tetragonal gold gallium selenide (AuGaSe2) in I-42d by PET-MAD-S 1.6 (machine-learned potential) (remark: without LO-TO splitting) → top optical phonon 236 cm⁻¹
tetragonal intermetallic Ca2AuAl7 in P4mm by PET-OMAD-S (machine-learned potential) (remark: without LO-TO splitting) → top optical phonon 389 cm⁻¹
orthorhombic Ba4Pt2ZnCuSb4 in Imm2, -3% [001] uniaxial strain by r²SCAN (remark: without LO-TO splitting) → top optical phonon 198 cm⁻¹
tetragonal NaO4Cl in I-42m by PBEsol (remark: doubtful; without LO-TO splitting) → top optical phonon 1078 cm⁻¹
hexagonal titanium aluminum carbide (Ti6Al2C) in P-62m by MACE-MPA-0 (machine-learned potential) (remark: without LO-TO splitting) → top optical phonon 275 cm⁻¹
orthorhombic intermetallic KIn2 in Imma by PBEsol (remark: without LO-TO splitting) → top optical phonon 130 cm⁻¹
C54 TiGe2 in Fddd, +0.5% biaxial strain in the (001) plane by HSE03 (remark: without LO-TO splitting) → top optical phonon 318 cm⁻¹
rhombohedral ZnInAsTe in R3m by PBEsol (remark: without LO-TO splitting) → top optical phonon 228 cm⁻¹
CaMgSi in F-43m by HSE12s (remark: without LO-TO splitting) → top optical phonon 278 cm⁻¹
LiAu2Si in Fm-3m by HSE12s+SOC (remark: without LO-TO splitting) → top optical phonon 363 cm⁻¹
hexagonal tantalum nickel antimonide (TaNiSb) in P6_3/mmc by PET-OMat-S (machine-learned potential) (remark: without LO-TO splitting) → top optical phonon 201 cm⁻¹
hexagonal lithium strontium phosphide (LiSrP) in P-6m2, (11-20) biaxial strain, ε = -2.4% by SG4 (remark: without LO-TO splitting) → top optical phonon 466 cm⁻¹